Computed values

At the r2SCAN+D3(BJ) level, the (110) surface of Ti3CuZn2 (P4/mmm) (5.9 Å film) shows a theoretical band gap of 0.00 eV.